## bare (111) face of copper, tetrakis(ethylmethylamido)hafnium adsorbed on a full inhibitor layer of acetylacetone (enol) (bound by Hacac → C5H7O2* + ½ H2; 2.7 per nm²), 1.48 nm² cell, gas at 10 Pa
transition-state theory on optB88-vdW//r2SCAN+rVV10 results
remark: not checked against measurements; the inhibitors move aside, over an unknown barrier; with estimated vibrations
log10(equilibrium coverage) of the molecularly adsorbed species at 250 °C, as a fraction of sites and with reactions neglected: -3.1

## methylated amorphous SiO2 (a model of SiOCH), with 2.8 Si-CH3 and 1.4 OH per nm², inhibitor layer of dichlorodimethylsilane (bound by SiMe2Cl2 + H* → SiC2H6Cl* + HCl), 1.45 nm² cell
r2SCAN+rVV10 results
remark: this method missed its lab check on layers' densities and losses; another form might fill its gaps; one patch of a glass that a learned potential made; the slab may have a lower form; this layer may not form
saturation coverage, until sites run out or further molecules gain over 0.5 eV less than the first: 0.7 molecules per nm²

## InGaZnO4 quenched into the amorphous state at 3 K ps⁻¹, In atom (neighbours O at 2.09, 2.14, 2.15, 2.18 and 2.31 Å; nearest metal Ga at 3.06 Å; 2.05 Å from the defect) at an O vacancy (charge +1; the missing O was bonded to 2 In and 1 Zn; nearest metals In at 2.0 Å, In at 2.1 Å, Zn at 2.1 Å, Ga at 2.9 Å and Zn at 3.4 Å)
r²SCAN results
remark: not checked against measurements; a learned potential made the glass; this method's Ga and In couplings were 30 to 70% too small in two measured radicals; the isotropic part lacks core polarization; this form is never the stable one in HSE06
¹¹⁵In isotropic hyperfine coupling constant: 937 MHz
principal ¹¹⁵In hyperfine coupling constant of least magnitude: 905 MHz
second-strongest principal hyperfine coupling to the indium-115 nucleus: 911 MHz
largest-magnitude principal value of the ¹¹⁵In hyperfine tensor: 994 MHz

## monoclinic gallium oxide, O_i defect, charge 0, on the O site with 3 Ga at 1.84 to 1.94 Å, atom: O with 1 O at 1.45 Å and 1 Ga at 1.91 Å, part of the defect
HSE06 ΔSCF on r2SCAN geometries results
remark: such values missed their lab check
O 1s BE shift referenced to the mean over O sites in the pristine host: 1.13 eV

## Ta(CH3)3Cl2* + Al(CH3)3* → Al(CH3)3Cl* + Ta(CH3)3Cl* step on the (110) surface of Al3Ta with Al termination
rev-vdW-DF2 results
remark: this method puts whole depositions too far uphill; an adsorbed state has a lower form, perhaps behind a barrier
Δ_rE for separately adsorbed species: -1.43 eV

## wurtzite gallium nitride, Va_Ga–F_i center, charge +1, spin 3/2, about C3v symmetry, nucleus: Ga with 4 N at 1.92 to 1.94 Å, 1.92 Å from the atom with the most spin, mean of 6 alike
PBEsol on HSE06 geometries results
remark: a state with opposed spins is lower; the ground state is unsure; the isotropic part lacks core polarization
isotropic hyperfine parameter a(⁶⁹Ga): -31.6 MHz
dipolar hyperfine coupling T(⁶⁹Ga) (A∥ = A_iso + 2T): 0.69 MHz

## Zr5AlSn3 in P63/mcm, hexagonal, r2SCAN structure
r2SCAN + SOC + Boltzmann transport with a constant mean free path results
remark: not checked against measurements
three-axis-averaged transverse orbital Δρ/ρ(0) at Bℓ = 100 T nm (ℓ the mean free path): 4.7 %
three-axis-averaged transverse orbital Δρ/ρ(0) at Bℓ = 1000 T nm (ℓ the mean free path): 89 %
longitudinal orbital magnetoresistance Δρ/ρ at Bℓ = 100 T nm, averaged over three axes: 1.8 %
longitudinal orbital magnetoresistance Δρ/ρ at Bℓ = 1000 T nm, averaged over three axes: 25 %

## amorphous InGaZnO_x (In/Ga/Zn molar ratio 3/2/1), In atom (bonded to 6 O; 3.85 Å from the defect) at interstitial H (charge -1; as a hydroxyl; nearest metals Ga at 2.4 Å, In at 2.8 Å, In at 2.9 Å, In at 3.1 Å and Ga at 3.1 Å)
HSE06 on r2SCAN geometries results
remark: such values missed their lab check, which had only other elements; a learned potential made the glass; metals trap two of the electrons, and in HSE06 such forms are almost never as stable as charge +1; includes a lasting rearrangement of the glass
nuclear quadrupole interaction constant C_Q(¹¹⁵In): 200 MHz

## TaN in P-6m2, F trapped at a vacancy of Ta, F next to 2 Ta and 4 N, including the vacancy's formation, F taken from F2 gas, removed Ta referred to the pure element
r2SCAN+rVV10 on rescaled r2SCAN geometries results
remark: not checked against measurements
energy of solution ΔE_sol (ZPE not included): 1.18 eV
solution energy with zero-point vibrational energy (ZPVE) evaluated at the r2SCAN level: 1.24 eV

## gaseous ZnEt⁻, singlet, anion of: ethylzinc
ωB97X-D3(BJ) results
net Hirshfeld charge on the Zn atom: -0.45 e
Hirshfeld charge of the ethyl ligand: -0.55 e

## substitutional nitrogen impurity (N_O) in an amorphous oxide of In and Zn in the atomic ratio 1:3, charge -1, as a nitride ion, with N bonded to Zn at 1.98 Å, In at 2.09 Å, In at 2.11 Å, In at 2.28 Å
r²SCAN results
remark: a learned potential made the glass
maximum harmonic wavenumber ν̃_max of the defect atoms, host held fixed: 619 1/cm
Bader partial charge on that nitrogen: -1.49 e

## zinc-blende aluminum arsenide, Mg_Al defect
r2SCAN with HSE06 band edges results
remark: a further charge may be stable; this method missed its lab check
maximum stable charge state, q_max: 0.00 e
q_min (lowest stable charge state): -1 e